Calculated properties

formula; case; theory; remark; result
thermal ALD of NiSi on Ni/Si-terminated NiSi(010) (axes b < a < c) from Ni(tmeda)Cl2, then SiH3N(CH3)2; doses: 10 Pa for 2 s then 100 Pa for 10 s, with 5 s purges, tmeda: tetramethylethylenediamine; a mean-field microkinetic model on r²SCAN+rVV10//rev-vdW-DF2 (worse than guessing on published processes); "this model missed its lab check; growth from the precursor alone may be false; the model has no sink for the precursor's carbon, so any that stays limits growth; some by-products' volatility is assumed; the precursor may be bound too weakly, as this method favours another spin; saturation is unsure, as dense layers rebuild the surface; self-limited growth, off the film's composition, with solid C favoured; the amount may depend on the film's assumed reach"; "net Ni GPC at 300 °C 12 atoms/nm²; net Si GPC at 300 °C 24 atoms/nm²; net Ni GPC at 400 °C 18 atoms/nm²; net Si GPC at 400 °C 36 atoms/nm²"
thermal ALD of Ni on Ni(111) from Ni(acac)2, then O3; doses: 10 Pa for 2 s then 100 Pa for 10 s, with 5 s purges, acac: acetylacetonate; a mean-field microkinetic model on r²SCAN+rVV10//rev-vdW-DF2 (worse than guessing on published processes); "this model missed its lab check; the growth of metal is probably false, as such processes give oxides; the model has no sink for the precursor's carbon, so any that stays limits growth; saturation is unsure, as dense layers rebuild the surface; no growth of Ni, with solid NiO favoured; that may be false, as this functional puts deposition too far uphill"; net Ni GPC at 100 °C 0.00 atoms/nm²